Na<sub>2</sub>HfTe<sub>3</sub> (10-1) in C2/m by DFT-r2SCAN → ionization potential 5.09 eV
Zn<sub>3</sub>MnS<sub>4</sub> (102) in I-42m by r²SCAN+U → ionization potential 6.21 eV
KBiO<sub>2</sub> (010) in C2/c by DFT-r2SCAN → ionization potential 4.02 eV
BaAl<sub>2</sub>Sb<sub>2</sub>O<sub>7</sub> (0001) in R32 by DFT-r2SCAN → ionization potential 4.84 eV
ordered Ta<sub>0.5</sub>Nb<sub>0.5</sub>O<sub>2</sub> (001) in P2<sub>1</sub> by DFT-r2SCAN → ionization potential 4.95 eV
Ba3In2O6 in I4/mmm, (001) surface by DFT-r2SCAN → ionization potential 4.40 eV
Sr<sub>2</sub>Ga<sub>2</sub>TaSbO<sub>10</sub> (110) in P2/c by DFT-r2SCAN → ionization potential 5.03 eV
BiGaSe<sub>3</sub> (101) in P2<sub>1</sub>/m by DFT-r2SCAN → ionization potential 5.72 eV
AgCoF<sub>6</sub> (010) in P-1 by DFT-r2SCAN → ionization potential 8.62 eV
Al<sub>2</sub>Se<sub>5</sub> (20-1) in C2/m by r²SCAN+rVV10 → ionization potential 5.60 eV
Cd5SeS4 in R3m, (11-20) surface by r²SCAN+rVV10 → ionization potential 6.15 eV
In2SnSe in I-42d, (110) surface by r²SCAN+rVV10 → ionization potential 4.74 eV
stannite Cu2CdGeSe4 in I-42m, (001) surface by DFT-r2SCAN → ionization potential 4.98 eV
SiTe in Cmc21, (010) surface by r²SCAN+rVV10 → ionization potential 4.70 eV
Ca<sub>3</sub>CdO<sub>4</sub> (201) in Cmmm by DFT-r2SCAN → ionization potential 4.39 eV
Ta12MoO33 in C2, (10-1) surface by DFT-r2SCAN → ionization potential 5.57 eV
Cu<sub>2</sub>SiTe<sub>2</sub>Se (100) in Cmc2<sub>1</sub> by r²SCAN+rVV10 → ionization potential 4.69 eV
CuHg<sub>2</sub>AlTe<sub>4</sub> (110) in Pmn2<sub>1</sub> by r²SCAN+rVV10 → ionization potential 5.09 eV
La<sub>2</sub>Sn<sub>2</sub>O<sub>7</sub> (010) in P-1 by DFT-r2SCAN → ionization potential 5.63 eV
MgCdZn2Te4 in I-42m, (102) surface by r²SCAN+rVV10 → ionization potential 5.61 eV
AgGa<sub>2</sub>AsSe<sub>2</sub> (001) in I-4m2 by r²SCAN+rVV10 → ionization potential 4.99 eV
Tl<sub>2</sub>BeSnTe<sub>4</sub> (110) in I-42m by r²SCAN+rVV10 → ionization potential 4.57 eV
In3AlP4 in I-42m, (102) surface by DFT-r2SCAN → ionization potential 5.58 eV
Na2ZnSiTe4 in I-42m, (110) surface by r²SCAN+rVV10 → ionization potential 3.99 eV
InBrF<sub>2</sub> (001) in C2/m by r²SCAN+rVV10 → ionization potential 8.02 eV
NiTeO<sub>4</sub> (11-1) in P2<sub>1</sub>/c by r²SCAN+U → ionization potential 7.57 eV
cubic BaCl2 in Fm-3m, (111) surface by r²SCAN+rVV10 → ionization potential 7.47 eV
ScInS<sub>3</sub> (010) in Cmc2<sub>1</sub> by r²SCAN+rVV10 → ionization potential 7.08 eV
LiPbP3O9 in P-1, (01-1) surface by r²SCAN+rVV10 → ionization potential 6.72 eV
Ag<sub>2</sub>SiS<sub>3</sub> (001) in P2<sub>1</sub>/c by DFT-r2SCAN → ionization potential 5.72 eV
CaSc<sub>2</sub>S<sub>4</sub> (100) in Pnma by DFT-r2SCAN → ionization potential 5.43 eV
melilite-type Ba<sub>2</sub>ZnGe<sub>2</sub>O<sub>7</sub> (101) by DFT-r2SCAN → ionization potential 5.52 eV